Simulation summary

crystal; symmetry; case; method; density of states within about 0.4 eV of the Fermi energy [states/eV per atom]
orthorhombic In5Al; No. 65; neutral hydrogen in an interstitial position (H_{i}), 36-atom cell; DFT-r2SCAN; 0.415